Computed values

With DFT (PBE), we obtain for the cobalt nickel silicide Co₃Ni₂Si₁₀ [Immm, no. 71] (-1% biaxial strain in the (100) plane) a lattice parameter along the a axis of 3.823 angstrom, a unit-cell parameter b of 5.327 angstrom, a c of 18.85 angstrom, a mass density of 4.976 g/cm³, a mean NN distance of 2.291 angstrom and a shortest center-to-vertex distance in the Si coordination polyhedron of 2.270 angstrom.
With PET-MAD-S 1.6 (machine-learned potential), we obtain for BaPbF2Cl2 [R-3m] a C44 of 11.55 GPa.